| Compound | Case | Theory | Remark | Result |
|---|---|---|---|---|
| hydrogen interstitial near the heterointerface of an amorphous La$_2$O$_3$ film on amorphous HfO$_2$ | distance to interface 2 = 5.3 Å, in a-La$_2$O$_3$, local coordination 1 La + 1 O at q = +1, 3 La at q = -1 | HISS | one site in one model; a metastable level in HSE06; includes a wider rearrangement of the stack; the H stays a proton, with its electrons on the stack's own atoms; the same calculation in HSE06 missed its lab check | transition level above valence band of amorphous La2O3 (+1/0) 4.44 eV; transition level above valence band of amorphous La2O3 (0/-1) 2.39 eV |
| O-vacancy defect near the interface of an amorphous La$_2$O$_3$ film on amorphous SiO$_2$ | layer: amorphous SiO$_2$, distance from interface 1: 0.3 Å, bonded atoms: 2 La + 1 Si | HISS | one site in one model; not converged with the cell's size; the same calculation in HSE06 missed its lab check | transition level above valence band of amorphous La2O3 (+2/0) 2.94 eV |